DFT results

At the DFT-r2SCAN level, NbRh2Cu [P4/mmm] shows an average DOS within approximately ±0.4 eV of the Fermi level of 0.300 states/eV per atom. According to DFT-HSE06, trigonal CN5Ta5V [P3m1] has an average DOS within approximately ±0.4 eV of the Fermi level of 0.204 states/eV per atom. At the r2SCAN+SOC level, Cd substituting for Ag in Zr2AuAg [I4/mmm] (1 in 8) shows an average DOS within approximately ±0.4 eV of the Fermi level of 0.928 states/eV per atom. According to DFT-r2SCAN, La substituting for Ba in BaSrCa2Cu [P2/m] (1 in 6) has an average DOS within approximately ±0.4 eV of the Fermi level of 0.989 states/eV per atom. According to DFT-PBEsol, cubic Ge6Ni7Zr4 [Im-3m] has an average DOS within approximately ±0.4 eV of the Fermi level of 0.769 states/eV per atom. According to r2SCAN+D3(BJ), a Ru_Os center in tetragonal CsO4OsRb2 [I-4m2] (site fraction 1/4) (remark: doubtful: the cell's symmetry or starting geometry may have kept it from a lower structure) has an average DOS within approximately ±0.4 eV of the Fermi level of 0.363 states/eV per atom and a spin polarisation of the electronic states near the Fermi level of 90.76 %. At the DFT-HSE06 level, a W_Hf center in tetragonal dihafnium silicide [I4/mcm] (site fraction 1/16) shows an average DOS within approximately ±0.4 eV of the Fermi level of 0.302 states/eV per atom. At the MS1 level, a W_V center in tetragonal GeSiTi2V2 [P4mm] (site fraction 1/8) shows an average DOS within approximately ±0.4 eV of the Fermi level of 0.538 states/eV per atom. According to WC, orthorhombic C3Hf3NTi [Amm2] has an average DOS within approximately ±0.4 eV of the Fermi level of 0.208 states/eV per atom. According to revTPSS, a Br_N center in WC-type molybdenum mononitride (12.5% Br doping) has an average DOS within approximately ±0.4 eV of the Fermi level of 0.453 states/eV per atom. At the r2SCAN+rVV10 level, hexagonal AlC2V3 [P63/mmc] shows an average DOS within approximately ±0.4 eV of the Fermi level of 0.472 states/eV per atom. At the optB88-vdW level, trigonal vanadium diboride [P-3m1] shows an average DOS within approximately ±0.4 eV of the Fermi level of 0.405 states/eV per atom.